Simulation summary

Crystal & Symmetry & Case & Theory & Result & expt. \\
\hline
germanium(IV) sulfide (GeS$_2$) & I$\bar{4}$2d & manganese replacing germanium (Mn$_{Ge}$), 1-in-10 replacement & HSE12s & calculated largest energy gap near the Fermi level 1.669 eV; calculated highest occupied to lowest unoccupied eigenvalue gap 0.205 eV; net spin magnetisation per cell 3 μ_B; highest spin moment of any atom 3.818 μ_B & undoped GeS2 (amorphous): optical gap 3.07 eV (298 K, Tauc gap) \\
Mg$_2$HgZn$_3$Te$_6$ & P3m1 & arsenic replacing tellurium (As$_{Te}$) (site 1 of 6), 1-in-18 replacement & hybrid DFT (HSE06) & calculated largest energy gap near the Fermi level 1.567 eV; calculated highest occupied to lowest unoccupied eigenvalue gap 0.000 eV & - \\